Calculated properties

## unsupported (100) nanosheet comprising 6 cationic layers of orthorhombic Pca21-HfO$_2$, polar axis along c, 3 H$_2$O adsorbed on each surface per 25 Å² cell
LDA on r2SCAN+rVV10 geometries results
remark: not checked against measurements; some molecules are loosely bound and turn easily; sensitive to the arrangement of H
magnitude of the difference between its faces' vacuum levels: 0.03 eV

## unsupported (110) nanosheet comprising 6 cationic layers of t-ZrO$_2$ (P42/nmc), reference cell for hkl: 3.6 × 3.6 × 5.2 Å, adsorbate loading per face: 1 HCl per 26 Å²
PBEsol on r2SCAN+rVV10 geometries results
remark: not checked against measurements; the film left that phase as it relaxed, and what it became depends on the search; sensitive to the arrangement of H
magnitude of the difference between its faces' vacuum levels: 0.00 eV

## unsupported (111) nanosheet comprising 5 cationic layers of m-Hf$_{0.5}$Zr$_{0.5}$O$_2$ (P21/c), Hf and Zr on alternating planes, each surface covered with 3 NH$_3$ per 49 Å² cell
r2SCAN+rVV10 results
remark: not checked against measurements; sensitive to the arrangement of H
magnitude of the difference between its faces' vacuum levels: 0.60 eV
change in ionisation energy from the bare film (from the bulk band edge, mean of both faces): -2.49 eV

## β-Ga$_2$O$_3$(-201) slab in vacuum (6 cation layers, bulk space group C2/m), 12.2 × 3.0 × 5.8 Å cell setting, 2×1 lateral supercell, uptake of 2 HF per 45 Å² of each surface
r2SCAN on r2SCAN+rVV10 geometries results
remark: not checked against measurements; sensitive to the arrangement of H
magnitude of the difference between its faces' vacuum levels: 0.00 eV

## a free-standing (10-10) film of 12 cation layers cut from α (corundum, R-3c) Al2O3, indexed on a 4.8 × 4.8 × 13.0 Å cell, with 3 NH3 taken up on each face per 62 Å² cell
PBEsol on r2SCAN+rVV10 geometries results
remark: not checked against measurements; sensitive to the arrangement of H
magnitude of the difference between its faces' vacuum levels: 0.00 eV

## a free-standing (101) film of 4 cation layers cut from anatase (I41/amd) TiO2, 2×1 cell, with 1 NH3 taken up on each face per 39 Å² cell
LDA on r2SCAN+rVV10 geometries results
remark: not checked against measurements; sensitive to the arrangement of H
magnitude of the difference between its faces' vacuum levels: 0.03 eV

## free-standing GeO$_2$(110) thin film (rutile, P42/mnm, 4 cation layers), 1:1 replacement of oxygen by NH, 2 per side in a 36 Å² (2×1) cell
r2SCAN+rVV10 results
remark: not checked against measurements; sensitive to the arrangement of H
magnitude of the difference between its faces' vacuum levels: 0.01 eV
change in ionisation energy from the bare film (from the bulk band edge, mean of both faces): -2.12 eV

## wurtzite ZnO (10-10) slab model (space group P63mc, 6 cation layers, no substrate), 1:1 replacement of oxygen by NH, 2 per side in a 34 Å² (2×1) cell
PBEsol on r2SCAN+rVV10 geometries results
remark: not checked against measurements; unsure, as the film's gap is nearly or fully closed in r2SCAN+rVV10; sensitive to the arrangement of H
magnitude of the difference between its faces' vacuum levels: 0.00 eV

## free-standing SnO$_2$(101) thin film (rutile, P42/mnm, 6 cation layers), each surface carrying 1 added NH$_3$ per 27 Å²
r2SCAN on r2SCAN+rVV10 geometries results
remark: not checked against measurements; sensitive to the arrangement of H
magnitude of the difference between its faces' vacuum levels: 0.00 eV

## a free-standing (11-20) film of 10 cation layers cut from wurtzite (P63mc) GaN, with 1 H2O taken up on each face per 29 Å² cell
PBEsol on r2SCAN+rVV10 geometries results
remark: not checked against measurements; sensitive to the arrangement of H
magnitude of the difference between its faces' vacuum levels: 0.00 eV

## free-standing (110) film of 10 cation layers cut from zinc blende (F-43m) AlN, 4.4 × 4.4 × 4.4 Å cell setting, 2×2 lateral supercell, uptake of 3 H$_2$O per 54 Å² of each surface
r2SCAN+rVV10 results
remark: not checked against measurements; sensitive to the arrangement of H
magnitude of the difference between its faces' vacuum levels: 0.00 eV
change in ionisation energy from the bare film (from the bulk band edge, mean of both faces): 0.07 eV

## free-standing (100)-cut slab of CaF₂-type CeO$_2$ (Fm-3m) containing 6 cation planes, each surface carrying 1 added NH$_3$ per 29 Å²
HSE06 on r2SCAN+rVV10 geometries results
remark: not checked against measurements; sensitive to the arrangement of H
magnitude of the difference between its faces' vacuum levels: 0.00 eV
change in ionisation energy from the bare film (from the bulk band edge, mean of both faces): -1.17 eV

## isolated MgO(100) slab of 8 cation planes built from the B1 (Fm-3m) phase, 2×2 surface unit cell, area 35 Å², HF adsorbed on both sides, 2 on each
r2SCAN on r2SCAN+rVV10 geometries results
remark: not checked against measurements; sensitive to the arrangement of H
magnitude of the difference between its faces' vacuum levels: 0.00 eV